Simulation summary

With GFN1-xTB (tight binding), we obtain for RuCo3Si8 in #12 a lowest q = 0 optical phonon frequency ν_opt (minus sign if imaginary) of -43.68 cm⁻¹.